Task: estimate the rVV10 result for a two-dimensional (2D) nanosheet of ThOHCl (space group R-3m) (1 layer thick).
Answer: cleaving energy 0.29 J/m^2